First-principles data

| Crystal | Symmetry | System | Functional | Result |
|---|---|---|---|---|
| Co$_4$MgZr$_3$ | C2/m, No. 12 | - | PBEsol+DMFT | highest long-lived on-site d-electron moment in the paramagnetic (PM) phase 0.531 μB; largest equal-time local magnetic moment of any d shell 1.499 μB; ratio of the quasiparticle effective mass to the band mass 1.796 |
| Al$_5$CoPd$_4$ | P4/mmm, No. 123 | (101) facet, film 8.7 angstroms in thickness | PBEsol+DMFT | highest long-lived on-site d-electron moment in the paramagnetic (PM) phase 0.314 μB; largest equal-time local magnetic moment of any d shell 1.360 μB; ratio of the quasiparticle effective mass to the band mass 1.188 |
| MnRh$_5$ | P4/mmm, No. 123 | neutral Mn monovacancy, 48-atom supercell | PBEsol+DMFT | highest long-lived on-site d-electron moment in the paramagnetic (PM) phase 3.514 μB; largest equal-time local magnetic moment of any d shell 3.708 μB |
| C$_2$FeMgO$_6$ | R$\bar{3}$, No. 148 | - | PBEsol+DMFT | highest long-lived on-site d-electron moment in the paramagnetic (PM) phase 3.868 μB; largest equal-time local magnetic moment of any d shell 3.885 μB |
| OPRhY | P4/nmm, No. 129 | (100) facet, film 11.7 angstroms in thickness | PBEsol+DMFT | highest long-lived on-site d-electron moment in the paramagnetic (PM) phase 0.029 μB; largest equal-time local magnetic moment of any d shell 1.203 μB; ratio of the quasiparticle effective mass to the band mass 1.046 |
| Mo2As3 | P-6m2 | - | PBEsol+DMFT | highest long-lived on-site d-electron moment in the paramagnetic (PM) phase 0.068 μB; largest equal-time local magnetic moment of any d shell 1.757 μB; ratio of the quasiparticle effective mass to the band mass 1.101 |
| CCoZr | P$\bar{6}$2m, No. 189 | - | PBEsol+DMFT | highest long-lived on-site d-electron moment in the paramagnetic (PM) phase 0.508 μB; largest equal-time local magnetic moment of any d shell 1.503 μB |
| Y2Ir4CoSi3 | P-4m2 | Ni substituting for Ir (site 1 of 3), 1 in 16 | PBEsol+DMFT | highest long-lived on-site d-electron moment in the paramagnetic (PM) phase 0.708 μB; largest equal-time local magnetic moment of any d shell 1.610 μB |